Compound & Symmetry & Method & Formation energy [eV per atom] & expt. \\
\hline
Li6Tl2P & P-3m1 & r2SCAN & -0.41 & - \\
ThPt3 & Pm-3m & r2SCAN & -1.12 & - \\
PdBr2 & Pnnm & r2SCAN & -0.41 & formation enthalpy = -104 kJ/mol (PdCl2 type) \\
KBaIrH$_6$ & #216 & r2SCAN & -0.65 & - \\
LiSnP & #186 & r2SCAN & -0.36 & - \\
ZrNb$_2$Os & #131 & LDA & -0.20 & - \\
Cu$_2$AuTaSe$_4$ & #111 & r2SCAN & -0.53 & - \\
Rb2MnVBr6 & P21/c & r2SCAN+U+rVV10 & -1.53 & - \\
RbLiZnS$_2$ & #119 & r2SCAN & -1.32 & - \\
Pd$_2$AgH$_2$ & #156 & r2SCAN & -0.08 & - \\
Pt5PbSi & P4/mmm & r2SCAN & -0.42 & - \\
CuW3O9 & P4/mmm & r2SCAN & -1.92 & - \\
Li$_5$Zn$_4$Ta$_7$O$_{24}$ & #146 & r2SCAN & -2.68 & - \\
Ca$_7$F$_{12}$ & #2 & r2SCAN+rVV10 & -4.01 & - \\
AgBaLuSe3 & Cmcm & r2SCAN+rVV10 & -1.75 & - \\
MgRhTe & #216 & r2SCAN & -0.60 & - \\